Calculated properties

* disordered RuO2 layer on Ru(0001), with 3.8 OH per nm² (a model of ruthenium's native oxide), tricarbonyl(trimethylenemethane)ruthenium adsorbed, surface cell area 1.57 nm²: transition-state theory on r2SCAN+rVV10 (remark: not checked against measurements; includes a change of the surface's moments; one patch of a glass that a learned potential made; the adsorbed molecule has a nearly broken bond) Arrhenius activation energy of molecular desorption (250 °C) 1.05 eV, log10 of the prefactor of molecular desorption in s⁻¹ (250 °C) 19.6, log10 of the rate constant of molecular desorption in s⁻¹ (150 °C) 7.1, log10 of the rate constant of molecular desorption in s⁻¹ (250 °C) 9.5, log10 of the rate constant of molecular desorption in s⁻¹ (350 °C) 11.1, log10 of the rate constant of molecular desorption in s⁻¹ (450 °C) 12.2
* YMg4Cu in No. 65, r2SCAN-relaxed structure, c < a < b: r2SCAN + SOC mean Fermi velocity 5.28 ×10⁵ m/s
* gas-phase dissociative ionization e⁻ + Ir(Me-amd) → Ir⁺ + Me-amd + 2 e⁻, Me-amd: N,N'-dimethylacetamidinato: ωB97M-V//ωB97X-D3(BJ) (remark: not checked against measurements; includes a large, rough spin-orbit shift; a ground state's spin is unsure) thermochemical threshold energy at 0 K 11.78 eV
* gas-phase reaction Al(CH3CH(CH2)CH3)2Cp → Al(CH3CH(CH2)CH3)(CH3)Cp + CH3CHCH2: r2SCAN+rVV10//PBE0-D3(BJ) (remark: the same calculation in ωB97M-V missed its lab check on main-group barriers; a bond opens before this saddle, over an unknown barrier) activation enthalpy at 298 K (one step) 157.2 kJ/mol
* Cu in No. 225, substitutional-interstitial F-O pair (F on the Cu site), 108-atom host supercell: RPBE on rescaled r2SCAN geometries (remark: not checked against measurements; the interaction reaches far, so further shells and periodic images may matter) binding energy (of the most stable configuration found, positive if they attract) 0.631 eV
* low-density amorphous InGaZnO4 (5.53 g/cm³), Zn atom (bonded to 4 O; 3.66 Å from the defect) at interstitial H (charge -1; as H on metal; nearest metals In at 1.9 Å, In at 2.3 Å, Ga at 3.2 Å, In at 3.2 Å and In at 3.3 Å): LAK on r2SCAN geometries (remark: such values missed their lab check; a learned potential made the glass; usually not the lowest form at this charge) quadrupole coupling C_Q of ⁶⁷Zn 14.1 MHz
* manganese–gallium neutral-atom pair in isolation, lowest-energy electronic solution found, vs. two non-interacting atoms: scalar-relativistic MP2 (remark: not checked against measurements) interaction energy (1.3 Å apart) 23.56 eV, interaction energy (1.4 Å apart) 17.29 eV, interaction energy (1.5 Å apart) 11.55 eV, interaction energy (1.6 Å apart) 7.783 eV, interaction energy (1.8 Å apart) 3.637 eV, interaction energy (2 Å apart) 1.834 eV
* O-terminated TiN(111) (1 ML of O on the sites of the next N layer, with H on one third of the O atoms), surface O atom (bonded to 3 Ti; 0.1 Å below the adsorbate-free surface's top heavy atom) beside reacted 1,3-dimethylimidazol-2-ylidene (turned into C5H9N2 (with H from the slab, with no bond to the surface)), adsorption density 1.08 nm⁻²: RPBE ΔSCF on r2SCAN+rVV10 geometries (remark: its lab check passed, but had no case like this; an idealized termination; other products may be lower; the hole is probably overscreened in this small cell) core-level O 1s binding energy (from the Fermi level, calibrated to one measured line) 529.99 eV
* one rhenium atom on an unsupported 1H-phase TaS2 monolayer with one sulfur vacancy on the upper side: r2SCAN+rVV10 on rev-vdW-DF2 geometries (remark: this method missed its lab check; noisy, as this method makes the sheet falsely magnetic) energy relative to an adatom on the pristine sheet (at its deepest site) 0.23 eV, energy relative to an adatom on the pristine sheet (at the transition state for passing through) 2.67 eV
* gaseous OPh, name: phenoxyl radical: r2SCAN-D4//ωB97X-D3(BJ) (remark: this method's mean absolute error is over its lab check's limit) adiabatic electron affinity 2.16 eV
* reaction EtCpH* → (EtCp)* + H* on Ru/Si-terminated CsCl-type RuSi(110), EtCpH: 1-ethylcyclopentadiene: RPBE//rev-vdW-DF2 (remark: not checked against measurements) reaction energy (each species adsorbed separately) 0.28 eV
* amorphous In-Ga mixed oxide with a molar In-to-Ga ratio of 1:5, Ga atom (bonded to 4 O; 3.54 Å from the defect) at an O vacancy (charge +2; the missing O was bonded to 4 Ga; nearest metals Ga at 2.2 Å, Ga at 2.2 Å, Ga at 2.5 Å, Ga at 2.7 Å and Ga at 3.5 Å): HSE06 on r2SCAN geometries (remark: such values missed their lab check; a learned potential made the glass) quadrupole coupling C_Q of ⁷¹Ga -25.4 MHz